DFT results

r2SCAN on r2SCAN+rVV10 geometries predicts that a free-standing (0001) film of 7 cation layers cut from wurtzite (P63mc) ZnO (2×2 cell, with 2 × (OH⁻ added on the positive face and H⁺ added on the negative face), doped with 1 Be for Zn per 36 Å² cell, dopants in the outermost cation layer at the polarization's positive face) (remark: the same calculation in r2SCAN+rVV10 missed its lab check) has a segregation energy from the film's middle (negative if favorable) of -0.220 eV per Be.